formula & symmetry & case & theory & remark & result \\
\hline
TiSi2 & Fddd & Cd on Ti's site & DFT (r2SCAN) & not checked against measurements & dissolution energy of Cd with elemental bulk Cd and Ti as reference states 4.25 eV \\
Ta4N3 & I4/mmm & Ni(N) defect, rocksalt superstructure with ordered vacancies, minimum over the inequivalent sites & optB86b-vdW on r2SCAN geometries & not checked against measurements & heat of solution of nickel (references: bulk Ni, N2) 4.79 eV \\
trimolybdenum silicide & Pm-3n & V_Mo–Br complex, Br with 6 Mo and 3 Si neighbors, incl. Mo vacancy formation, μ_Br from HBr with H2 as product, μ_Mo from pure Mo & DFT (r2SCAN) & not checked against measurements & solution energy without ZPE correction 5.59 eV; solution energy E_sol including zero-point energy 5.60 eV \\
purple plague & Fm-3m & Ca(Al) defect & optB86b-vdW on r2SCAN geometries & not checked against measurements; may not be converged with the cell's size & dissolution energy of Ca with elemental bulk Ca and Al as reference states 0.59 eV \\
Ta4N5 & I4/m & F(i) defect, lowest-energy site, F coordinated by 6 N and 3 Ta, relative to gas-phase F2 & DFT (r2SCAN) & not checked against measurements & solution energy without ZPE correction -0.02 eV; solution energy E_sol including zero-point energy 0.03 eV \\
ditungsten nitride & I41/amd & Si(N) defect & PBEsol on r2SCAN geometries & not checked against measurements; the host's order may not be its lowest & heat of solution of silicon (references: bulk Si, N2) 4.70 eV \\
tungsten & Pm-3n & Bi(W) defect, most favorable crystallographically distinct site & RPBE on r2SCAN geometries & not checked against measurements & heat of solution of Bi from bulk bismuth 3.75 eV \\
amorphous Y2Si2O7 & - & one Kr atom, at one cell's lowest site, centred 2.43 Å from the nearest atom of the undisturbed glass, closest contact Kr to O 2.86 Å & r2SCAN+rVV10 & not checked against measurements; a learned potential made the glass; bonds of the glass change & incorporation energy E_inc (free-gas reference, negative means bound) 0.83 eV; zero-point energy correction to the solution energy 0.02 eV \\
cobalt disilicide & Fm-3m & Be(Co) defect, chemical-potential range limited by precipitation of the pure elements or by vacancies forming spontaneously, without other compounds as competing phases & RPBE on r2SCAN geometries & not checked against measurements & solution energy of Be under Co-rich conditions, relative to bulk Be 1.31 eV; solution energy of Be under Si-rich conditions, relative to bulk Be 0.07 eV \\
Zr-atom interstitial in amorphous SiCN:H film material with hydrogen concentration of 39 at.% & - & q = +3 e, Fermi level in mid-gap, arithmetic mean over the global-minimum sites of the cells & HSE06 on r2SCAN geometries & not checked against measurements; the glass is a bond-switching model; the glass settled further in some cells & solution energy relative to an isolated Zr atom -1.51 eV \\
ruthenium monosilicide & Pm-3m & Pt(Si) defect & PBEsol on r2SCAN geometries & not checked against measurements & dissolution energy of Pt with elemental bulk Pt and Si as reference states 2.45 eV \\
WC & P-6m2 & In on W's site, rich limits set by the pure elements or spontaneous vacancies, ignoring other compounds & DFT (r2SCAN) & not checked against measurements & solution energy of In under W-rich conditions, relative to bulk In 5.90 eV; solution energy of In under C-rich conditions, relative to bulk In 5.44 eV \\
pentatitanium trisilicide & P63/mcm & Nb(i) defect & DFT (r2SCAN) & not checked against measurements; it pushes an atom of Ti off its site & heat of solution of Nb from bulk niobium 2.98 eV \\
Ni2Al3 & P-3m1 & Fe(Ni) defect, chemical-potential range limited by precipitation of the pure elements or by vacancies forming spontaneously, without other compounds as competing phases & PBEsol on r2SCAN geometries & not checked against measurements & solution energy of Fe under Ni-rich conditions, relative to bulk Fe 1.10 eV; solution energy of Fe under Al-rich conditions, relative to bulk Fe -0.45 eV \\
Ta2AlC & P63/mmc & Be(Ta) defect & optB86b-vdW on r2SCAN geometries & not checked against measurements & dissolution energy of Be with elemental bulk Be and Ta as reference states 2.27 eV \\
RuTi & Pm-3m & La(Ti) defect & RPBE on r2SCAN geometries & not checked against measurements & dissolution energy of La with elemental bulk La and Ti as reference states 3.47 eV \\